## rhombohedral Y$_8$As$_4$PSe$_3$ in R$\bar{3}$m, neutral O$_{i}$ defect, supercell size: 32 atoms, reference: pure elements
SevenNet-0 (machine-learned potential) results
formation energy: -2.90 eV

## hexagonal In$_6$CuSb$_2$ in P$\bar{6}$2m, (10$\bar{1}$0) surface plane, t$_{film}$ = 20.4 Å
r²SCAN results
work function: 4.20 eV

## trigonal V$_2$ScBaO$_8$ in P$\bar{3}$m1
r²SCAN results
lattice constant a: 5.590 Å
lattice constant c: 7.328 Å

## tetragonal AuSrP in I$\bar{4}$m2, neutral O$_{i}$ defect, supercell size: 30 atoms, reference: pure elements
SOGGA results
remark: doubtful: it includes the strain energy of another functional's geometry
formation energy: -2.82 eV

## trigonal Bi$_2$Sn$_6$Pd in P31m, Pb$_{Bi}$ defect, substitution level 1/6
GGA-PBEsol results
lattice constant a: 8.161 Å
lattice constant c: 4.153 Å
mean distance from the doped site to its 9 nearest neighbours: 3.312 Å
change in volume per atom: -0.148 %

## trigonal Zn$_3$HgS$_3$Te in P3m1, Se$_{Te}$ defect, substitution level 1/4
r²SCAN results
lattice constant a: 4.004 Å
lattice constant c: 13.22 Å
mean distance from the doped site to its 4 nearest neighbours: 2.446 Å
change in volume per atom: -1.595 %

## tetragonal MnHf$_4$ in I4/m
vdW-DF-cx results
remark: doubtful: it includes the strain energy of another functional's geometry
formation energy: -0.06 eV/atom

## RuCrO4 in Cmmm, (010) surface, 9.6 Å film
GGA-PBEsol results
remark: doubtful
density of states within about 0.2 eV of the Fermi level: 0.601 states/eV per atom
spin polarisation near the Fermi level: 25.91 %
largest spin moment on one atom: 1.719 μB